First-principles data

compound & space group & theory & V/N [Å^3/atom] \\
\hline
Cs2Ag2SeTe & P-6m2 & SCAN+rVV10 & 34.0 \\